Computed values

a-InZnO (In:Zn = 1:2), O atom (bonded to 2 In and 2 Zn at 1.93 to 2.23 Å) (the lower in coupling of 2 such), defect-free, quenched sample 7 by r2SCAN with semicore states (remark: such values missed their lab check; a learned potential made the glass) → ¹⁷O quadrupolar coupling constant C_Q -2.80 MHz
In-Ga-Zn oxide (amorphous, 2:3:1 metal atomic ratio), O atom (of a hydroxyl; neighbours Ga at 1.97 Å (which has 5 O), Ga at 1.97 Å (5 O); H at 0.974 Å; 0.97 Å from the defect) at interstitial H (charge +1; as a hydroxyl; nearest metals Ga at 2.4 Å, Ga at 2.5 Å, Ga at 2.9 Å, Ga at 2.9 Å and In at 3.4 Å) by HSE06 on r2SCAN geometries (remark: such values missed their lab check; a learned potential made the glass) → ¹⁷O quadrupolar coupling constant C_Q -6.00 MHz, EFG asymmetry parameter η 0.80
amorphous In-Ga-Zn oxide (In:Ga:Zn = 3:1:1), O atom (bonded to 1 In, 1 Ga and 1 Zn; to 2 In, 1 Ga and 1 Zn without the defect; 3.07 Å from the defect) at an O vacancy with one H 2.7 Å away (charge -1; as H on metal; the missing O was bonded to 2 In and 1 Ga; the metals nearest to the vacant site are In at 1.5 Å, Ga at 1.7 Å, In at 2.9 Å, Zn at 3.2 Å and In at 3.3 Å) by LAK on r2SCAN geometries (remark: such values missed their lab check; a learned potential made the glass; metals trap two of the electrons, and in HSE06 such forms are almost never as stable as charge +1; includes a lasting rearrangement of the glass) → ¹⁷O quadrupolar coupling constant C_Q 5.46 MHz
amorphous In-Ga-Zn oxide (In:Ga:Zn = 1:4:1), O atom (bonded to 3 Ga at 1.84 to 1.91 Å) (the 2nd highest in coupling of 3 such), defect-free, quenched sample 4 by LAK on r2SCAN geometries (remark: such values missed their lab check; a learned potential made the glass) → ¹⁷O quadrupolar coupling constant C_Q 5.70 MHz
a-InZnO (In:Zn = 1:3), O atom (bonded to 2 In and 2 Zn at 1.97 to 2.27 Å), defect-free, quenched sample 5 by r2SCAN with semicore states (remark: such values missed their lab check; a learned potential made the glass) → ¹⁷O quadrupolar coupling constant C_Q -2.46 MHz
a-InGaO (In:Ga = 2:1), O atom (bonded to 2 In and 1 Ga; 2.94 Å from the defect) at an O vacancy holding one H (charge +1; as H on metal; the missing O was bonded to 4 In; nearest metals In at 2.1 Å, In at 2.1 Å, In at 2.4 Å, In at 2.5 Å and Ga at 3.4 Å) by LAK on r2SCAN geometries (remark: such values missed their lab check; a learned potential made the glass) → ¹⁷O quadrupolar coupling constant C_Q 3.86 MHz
In-Ga-Zn oxide (amorphous, 2:1:3 metal atomic ratio), O atom (bonded to 3 In and 1 Zn; 4.00 Å from the defect) at interstitial H (charge +1; as a hydroxyl; nearest metals In at 2.5 Å, In at 2.6 Å, Ga at 2.6 Å, Zn at 2.7 Å and In at 2.7 Å) by HSE06 on r2SCAN geometries (remark: such values missed their lab check; a learned potential made the glass) → ¹⁷O quadrupolar coupling constant C_Q 2.44 MHz
a-GaZnO (Ga:Zn = 2:1), O atom (bonded to 3 Ga; 2.62 Å from the defect) at an O vacancy (charge +2; the missing O was bonded to 3 Ga; nearest metals Ga at 2.3 Å, Ga at 2.4 Å, Ga at 2.7 Å, Zn at 2.9 Å and Ga at 3.1 Å) by LAK on r2SCAN geometries (remark: such values missed their lab check; a learned potential made the glass; includes a lasting rearrangement of the glass) → ¹⁷O quadrupolar coupling constant C_Q 6.06 MHz
amorphous form of Ga2O3, O atom (bonded to 3 Ga; 3.97 Å from the defect) (the higher in coupling of 2 such) at interstitial H (charge -1; as a hydroxyl; nearest metals Ga at 2.4 Å, Ga at 2.6 Å, Ga at 2.6 Å, Ga at 2.7 Å and Ga at 2.8 Å) by LAK on r2SCAN geometries (remark: such values missed their lab check; a learned potential made the glass; metals trap two of the electrons; includes a lasting rearrangement of the glass) → ¹⁷O quadrupolar coupling constant C_Q 4.68 MHz
a-GaZnO (Ga:Zn = 5:1), O atom (bonded to 3 Ga; 3.51 Å from the defect) at interstitial H (charge -1; as H on metal; nearest metals Zn at 1.6 Å, Ga at 1.7 Å, Ga at 3.0 Å, Ga at 3.1 Å and Ga at 3.6 Å) by DFT-r2SCAN (remark: such values missed their lab check; a learned potential made the glass; usually not the lowest form at this charge) → ¹⁷O quadrupolar coupling constant C_Q 6.19 MHz, EFG asymmetry parameter η 0.45
In-Ga-Zn oxide (amorphous, 1:1:2 metal atomic ratio), O atom (bonded to 1 Ga and 2 Zn at 1.81 to 1.94 Å), defect-free, quenched sample 7 by LAK on r2SCAN geometries (remark: such values missed their lab check; a learned potential made the glass) → ¹⁷O quadrupolar coupling constant C_Q 4.43 MHz
a-InGaO (In:Ga = 1:5), O atom (bonded to 3 Ga; 1.87 Å from the defect) at an O vacancy with one H 3.2 Å away (charge -1; as H on metal; the missing O was bonded to 3 Ga; the metals nearest to the vacant site are Ga at 1.6 Å, In at 1.8 Å, Ga at 2.1 Å, Ga at 3.1 Å and Ga at 3.4 Å) by DFT-r2SCAN (remark: such values missed their lab check; a learned potential made the glass; metals trap two of the electrons, and in HSE06 such forms are almost never as stable as charge +1) → ¹⁷O quadrupolar coupling constant C_Q 5.60 MHz, EFG asymmetry parameter η 0.79
amorphous Ga-Zn oxide (Ga:Zn = 1:1), O atom (bonded to 1 Ga and 2 Zn at 1.80 to 1.94 Å), defect-free, quenched sample 6 by LAK on r2SCAN geometries (remark: such values missed their lab check; a learned potential made the glass; the sign means little, as η is near 1) → ¹⁷O quadrupolar coupling constant C_Q 3.63 MHz
amorphous form of In2O3, O atom (bonded to 4 In at 2.18 to 2.38 Å), defect-free, quenched sample 5 by LAK on r2SCAN geometries (remark: such values missed their lab check; a learned potential made the glass) → ¹⁷O quadrupolar coupling constant C_Q 3.80 MHz
In-Ga-Zn oxide (amorphous, 4:1:1 metal atomic ratio), O atom (bonded to 1 In, 1 Ga and 1 Zn; to 2 In, 1 Ga and 1 Zn without the defect; 3.11 Å from the defect) at an O vacancy holding one H (charge +1; as H on metal; the missing O was bonded to 4 In; nearest metals In at 2.1 Å, In at 2.3 Å, In at 2.5 Å, In at 2.6 Å and Ga at 3.3 Å) by DFT-r2SCAN (remark: such values missed their lab check; a learned potential made the glass) → ¹⁷O quadrupolar coupling constant C_Q 4.55 MHz, EFG asymmetry parameter η 0.77
In-Ga-Zn oxide (amorphous, 5:1:6 metal atomic ratio), O atom (bonded to 2 In and 1 Zn; 2.95 Å from the defect) at interstitial H (charge +1; as a hydroxyl; nearest metals Zn at 2.5 Å, Zn at 2.5 Å, Zn at 2.5 Å, Zn at 2.6 Å and Zn at 2.8 Å) by DFT-r2SCAN (remark: such values missed their lab check; a learned potential made the glass; includes a lasting rearrangement of the glass; the sign means little, as η is near 1) → ¹⁷O quadrupolar coupling constant C_Q -4.59 MHz, EFG asymmetry parameter η 0.98